Calculated properties

GaN(10-10), with one F on each top Ga and one H on each top N, surface Ga atom (bonded to F and 3 N; 1.6 Å below the surface's top heavy atom; one of 6 alike) by r2SCAN ΔSCF on r2SCAN+rVV10 geometries (remark: its lab check passed, but had no case like this) -> Ga 2p3/2 relative binding energy (substrate line set to zero) 0.23 eV, Ga 2p3/2 BE shift from the substrate line (initial-state part only) -0.34 eV, Ga 2p3/2 core-level shift from the substrate line (final-state part only) 0.57 eV